DFT results

According to LDA, Ga<sub>3</sub>Al<sub>2</sub>P<sub>5</sub> in Cm, monoclinic has a shortest distance between two atoms of 2.337 Å.